Calculated properties

[HSE06] ordered Hf0.5Zr0.5O2 [Pc, no. 7], complex of Hf-site Sc and Hf-site Si, polar orthorhombic phase, Hf and Zr in alternate (001) planes, charge 0, spin 1/2, about C1 symmetry, nucleus: Zr with 7 O at 2.04 to 2.34 Å, 3.53 Å from the atom with the most spin (remark: a lower, rearranged state exists): ⁹¹Zr quadrupole coupling constant CQ = -33.5 MHz, asymmetry parameter η = 0.88, site spin magnetisation (Voronoi-cell integration) = -0.002 electrons, integrated s spin density inside the atomic PAW sphere = -0.001 electrons, d-orbital spin population in the atom's PAW sphere = -0.001 electrons
[ωB97M-V/SMD//B3LYP-D4] acid-promoted Sn-O bond hydrolysis of Sn(OH)3-OSi(OH)3 by H3O⁺ in aqueous solution (cluster model of Sn silicate), hydrolysis in 1 M etchant with 3 extra explicit solvent waters (remark: this method missed its lab check; includes the metal's uptake of water; the metal may hold too few waters; forms with a further bridge, which can be much lower, were left out): ΔG of the product complex vs. separated reactants (25 °C) = -25.7 kJ/mol
[transition-state theory with Eckart tunneling on r²SCAN-D4//ωB97X-D3(BJ)] gas-phase ligand exchange between Sn(CH3)4 and SiH2Cl2 to form Sn(CH3)3Cl and SiH2ClCH3 (remark: not checked against measurements; part of the path wasn't followed, so the barrier may be higher): common logarithm of the high-pressure limiting rate coefficient in cm³ molecule⁻¹ s⁻¹ at 100 °C = -35.8, common logarithm of the high-pressure limiting rate coefficient in cm³ molecule⁻¹ s⁻¹ at 200 °C = -31.4, common logarithm of the high-pressure limiting rate coefficient in cm³ molecule⁻¹ s⁻¹ at 300 °C = -28.5, common logarithm of the high-pressure limiting rate coefficient in cm³ molecule⁻¹ s⁻¹ at 400 °C = -26.4
[PBEsol] isolated Mo adatom at the A-type step (square microfacet) of Pd(111) (remark: the adatom is metastable, as it's lower once it enters or rearranges the surface; functionals disagree on its spin): step attachment energy at the ascending step edge, relative to the terrace (negative if bound to the step) = -1.541 eV
[r²SCAN+rVV10] Si dangling bond backed by C_2O in the interface region of SiO2 on the 3C-SiC(001) substrate, 0.8 Å into the 3C-SiC from interface 1, total charge 0, reaction: Si• + H2O → Si-OH + H (remark: one path at one site in one model; the bonds that change differ from those named; the products have a lower arrangement; not checked against measurements): final-state energy, EFS, with the bare neutral dangling bond and H2O in the gas phase as the energy zero = 1.14 eV
[HSE06] sinoite (disilicon dinitride oxide), complex of Si-site Al and Si-site P, charge -1, spin 1/2, about C1 symmetry, nucleus: O with 1 P at 1.61 Å and 1 Al at 1.78 Å, 1.61 Å from the atom with the most spin (remark: this charge is never the stable one): atomic p spin population ρp (PAW sphere) = 0.144 electrons
[RPBE//rev-vdW-DF2] the reaction MoOF4* → MoOF3* + F* on Mo(110) precovered with 10.7 CO per nm², 1.12 nm² cell (remark: a ligand has nearly left the adsorbed molecule; the reactant is unbound in this method, so this means little): activation energy from the adsorbed reactant = 0.39 eV
[transition-state theory on rev-vdW-DF2//r²SCAN+rVV10] clean Ge(001)-2x1, reaction SnH4(g) → SnH3* + H* (dissociative adsorption) at the two atoms of one dimer (bare Ge and bare Ge), surface cell area 2.56 nm² (remark: r2SCAN+rVV10 missed its lab check on barriers; a barrierless path may exist): decadic logarithm of the rate per available site in 1/s, from the gas phase over the barrier, at 1 Torr and 300 °C = 3.3, decadic logarithm of the rate per available site in 1/s, from the gas phase over the barrier, at 1 Torr and 400 °C = 3.1, decadic logarithm of the rate per available site in 1/s, from the gas phase over the barrier, at 1 Torr and 500 °C = 3.1, log10[k(300 °C)/s⁻¹], starting from the adsorbed state = 10.1, log10[k(400 °C)/s⁻¹], starting from the adsorbed state = 10.4, log10[k(500 °C)/s⁻¹], starting from the adsorbed state = 10.6
[HISS] V_Ge near the interface of HfO2 over SiO2 on Si0.75Ge0.25(001) biaxially strained to Si, distance into Si0.75Ge0.25 from interface 4 of 7.3 Å, interface 4 being the lower (001) face of Si0.75Ge0.25 against SiO2, neighbours 1 Ge + 3 Si (remark: one site in one model; a nearby site is lower; a lower state of another sort isn't counted; the defect moves or rebonds away from this site; not converged with the cell's size; the same calculation in HSE06 missed its lab check): effective U for charge state +1 = 0.48 eV, effective U for charge state 0 = 0.20 eV
[optB88-vdW//rev-vdW-DF2] reaction NiCp(NO)* → Ni(NO)* + (Cp)* on Si-terminated NiSi2(111) precovered with 5.2 CH3 per nm², 1.15 nm² surface supercell (remark: the same calculation in rev-vdW-DF2 missed its lab check on clean surfaces' barriers): activation energy from the adsorbed reactant = 1.19 eV, apparent activation energy relative to the gas-phase reactant = -0.03 eV, transition-state destabilisation relative to the clean surface, both energies referenced to the gas (positive = less stable) = 1.40 eV
[binary-encounter-Bethe (BEB) theory on G0W0 levels//ωB97X-D3(BJ)] gaseous Al(vinyl)3, name: trivinylaluminium (remark: this method missed its lab check): total electron-impact ionization cross section at the peak = 19.1 Å²
[transition-state theory on r²SCAN+rVV10] single H adatom on the uncovered wurtzite ZnO(10-10) surface (remark: this method missed its lab check on barriers; may depend on the cell and k-mesh): hopping rate per path in the easiest direction at 25 °C = 2.8e-05 s⁻¹, hopping rate per path in the easiest direction at 100 °C = 0.10 s⁻¹, hopping rate per path in the easiest direction at 250 °C = 1100 s⁻¹, hopping rate per path in the easiest direction at 400 °C = 200000 s⁻¹